Calculated properties

According to ωB97M-V/SMD//B3LYP-D4, NH₂O⁻ attack in aqueous solution that breaks the Si–Si bond of Si(OH)F-Si on a (100)-type edge of a ten-atom silicon cage passivated with hydrogen (explicit solvation by 3 further H2O, 1 mol dm⁻³ etchant, by an associative mechanism) (remark: this method missed its lab check) has an electronic part (gas phase) of the Gibbs activation barrier at 25 °C of 28.8 kJ/mol, an implicit-solvent correction to the activation free energy at 25 °C of 0.0 kJ/mol, a ZPE part of the Gibbs barrier (25 °C) of -9.2 kJ/mol, a thermal enthalpy term ΔH‡_therm of the Gibbs energy of activation at 25 °C of -2.6 kJ/mol and a −TΔ‡S (25 °C) of 6.0 kJ/mol.